## cubic In2Ge2O7, As_{O} (4-fold site), site fraction 1/28
DFT-LDA results
net μ_spin per cell: 1 Bohr magnetons
largest single-site spin moment (m_max): 0.327 Bohr magnetons

## KCdN3O6 (R3), V_{N}^×, supercell size: 33 atoms
HSE06 hybrid DFT results
average outward displacement of the defect's nearest neighbors: -0.601 Å
maximum host-atom displacement: 0.971 Å